Simulation summary

When a (110)-oriented surface of chalcopyrite AgInSe$_{2}$ (d$_{slab}$ = 8.6 Å) is calculated with GGA-PBEsol, the ionization potential (IP) is 5.61 eV. We ran r2SCAN+rVV10 on a (11$\bar{2}$0)-oriented surface of FrPbCO$_{3}$F (P$\bar{6}$m2, #187) (d$_{slab}$ = 8.1 Å) and found that its ionization potential (IP) is 5.72 eV. We ran HSE on the (110) surface of NiBiO4 (I41md) (9.5 Å film) and found that its ionization potential (IP) is 7.83 eV. When a 2D form of La$_{2}$PbI$_{2}$ (P$\bar{3}$m1, #164) (N = 3 layers) is calculated with optB86b-vdW, the ionization potential (IP) is 4.44 eV. When a (11$\bar{2}$0)-oriented surface of TlCdSbCl$_{6}$ (P312, #149) (d$_{slab}$ = 6.8 Å) is calculated with r²SCAN, the ionization potential (IP) is 7.36 eV. When a (100)-oriented surface of Ca$_{2}$Hf$_{3}$O$_{8}$ (C2/m, #12) (d$_{slab}$ = 5.2 Å) is calculated with r²SCAN, the ionization potential (IP) is 4.36 eV. When the (11-20) surface of ZnAlPS (R3m) (17.2 Å film) is calculated with DFT-LDA, the ionization potential (IP) is 5.96 eV. We ran r²SCAN on a (110)-oriented surface of PdTl$_{2}$F$_{6}$ (Fm$\bar{3}$m, #225) (d$_{slab}$ = 6.0 Å) and found that its ionization potential (IP) is 7.64 eV. We ran HISS on a (100)-oriented surface of CsNaTe (P4/nmm, #129) (d$_{slab}$ = 7.9 Å) and found that its ionization potential (IP) is 4.41 eV. We ran HSE on a (110)-oriented surface of NaAuC$_{2}$ (P4/mmm, #123) (d$_{slab}$ = 5.3 Å) and found that its ionization potential (IP) is 6.24 eV. We ran DFT-LDA on a (100)-oriented surface of AgZnPO$_{4}$ (I$\bar{4}$, #82) (d$_{slab}$ = 10.2 Å) and found that its ionization potential (IP) is 7.21 eV. When a (010)-oriented surface of MgCdZnTe$_{3}$ (Imm2, #44) (d$_{slab}$ = 11.2 Å) is calculated with optB86b-vdW, the ionization potential (IP) is 5.49 eV. When a (11$\bar{2}$0)-oriented surface of Al$_{2}$NP (R3m, #160) (d$_{slab}$ = 3.5 Å) is calculated with r²SCAN, the ionization potential (IP) is 6.11 eV. When a (100)-oriented surface of SrTe$_{3}$ (P$\bar{4}$2$_{1}$m, #113) (d$_{slab}$ = 3.9 Å) is calculated with r²SCAN, the ionization potential (IP) is 4.60 eV. When a (10$\bar{1}$0)-oriented surface of NaGeSb (P6$_{3}$mc, #186) (d$_{slab}$ = 3.5 Å) is calculated with HSE, the ionization potential (IP) is 4.90 eV. We ran HSE on the (010) surface of BaLaAgS3 (P21/m) (6.4 Å film) and found that its ionization potential (IP) is 4.78 eV. When the (110) surface of BaScAuTe3 (P21/m) (11.5 Å film) is calculated with HSEsol, the ionization potential (IP) is 4.72 eV. When a (11$\bar{2}$0)-oriented surface of Mg$_{2}$SeTe (P3m1, #156) (d$_{slab}$ = 6.6 Å) is calculated with r²SCAN, the ionization potential (IP) is 6.05 eV. When a (010)-oriented surface of CsThS$_{2}$F (P2$_{1}$/m, #11) (d$_{slab}$ = 4.2 Å) is calculated with r²SCAN, the ionization potential (IP) is 4.95 eV. We ran EV93 on a 2D form of Mo$_{2}$Se$_{3}$Te (P2/m, #10) (N = 2 layers) and found that its ionization potential (IP) is 4.27 eV. We ran HSEsol on a (001)-oriented surface of Sr$_{2}$SnS$_{3}$ (C2/c, #15) (d$_{slab}$ = 4.0 Å) and found that its ionization potential (IP) is 4.18 eV. When the (10-10) surface of AuRhO2 (P63/mmc) (10.6 Å film) is calculated with r²SCAN, the ionization potential (IP) is 4.99 eV. We ran GGA-PBEsol on the (100) surface of HgZn2S2Te (Imm2) (8.0 Å film) and found that its ionization potential (IP) is 5.49 eV. When a 2D form of Mg$_{2}$SeI$_{2}$ (R$\bar{3}$m, #166) (1-layer) is calculated with HSE12, the ionization potential (IP) is 6.95 eV. When a 2D form of InAlCl$_{6}$ (C2, #5) (N = 2 layers) is calculated with r2SCAN+rVV10, the ionization potential (IP) is 8.29 eV. When a (001)-oriented surface of KLiO (Cmce, #64) (d$_{slab}$ = 12.8 Å) is calculated with WC, the ionization potential (IP) is 3.83 eV. When a neutral Cl-site vacancy in a sheet of CaO$_{4}$Cl$_{2}$ (cell size N$_{atoms}$ = 28) is calculated with HSE (remark: doubtful), the ionization potential (IP) is 5.25 eV. When a (010)-oriented surface of Ga$_{2}$AlP$_{3}$ (Cc, #9) (d$_{slab}$ = 17.3 Å) is calculated with vdW-DF-cx, the ionization potential (IP) is 5.49 eV. We ran r²SCAN on Cl substituting for Br (next to 1 Ca and 2 Pb) in a sheet of Ca2PbBr6 (1 in 18) and found that its ionization potential (IP) is 7.41 eV. We ran HSE on a (101)-oriented surface of Rb$_{2}$PoCl$_{6}$ (I4/m, #87) (d$_{slab}$ = 17.9 Å) and found that its ionization potential (IP) is 7.36 eV. We ran HSE on a (010)-oriented surface of Hg$_{3}$S$_{2}$Te (Cc, #9) (d$_{slab}$ = 6.5 Å) and found that its ionization potential (IP) is 5.80 eV. We ran HSEsol on a (001)-oriented surface of CaCoF$_{4}$ (I4$_{1}$/a, #88) (d$_{slab}$ = 10.9 Å) and found that its ionization potential (IP) is 7.47 eV.